Calculated properties

Compound, Symmetry, System, Functional, out-of-plane strain normal to (0001) [%]
MgGeN2, R-3m, -1.5% biaxial strain in the (0001) plane, PBEsol, 0.375
lithium niobite (LiNbO2), #194, (0001) in-plane biaxial strain of +0.75%, PBEsol, -0.255
RbYS2, #166, (0001) in-plane biaxial strain of -0.8%, PBEsol, 0.501
hexagonal close-packed elemental magnesium, -, (0001) in-plane biaxial strain of -3%, PBEsol, 3.297
AlBNAs, #160, (0001) in-plane biaxial strain of -2%, PBEsol, 0.660
YAlN2, #156, (0001) in-plane biaxial strain of -2%, PBEsol, 2.061
SnGeSSe, R3m, +3% biaxial strain in the (0001) plane, PBEsol, -3.362
ScInN2, #156, (0001) in-plane biaxial strain of +3.6%, PBEsol, -13.61
HfSiC2, #156, (0001) in-plane biaxial strain of +0.8%, PBEsol, -0.912
Cu2Al3, #164, (0001) in-plane biaxial strain of +1%, PBEsol, -0.372
wurtzite SiGe, -, (0001) in-plane biaxial strain of +2.4%, r2SCAN, -0.552
AlBN2, #160, (0001) in-plane biaxial strain of -0.8%, PBEsol, 0.240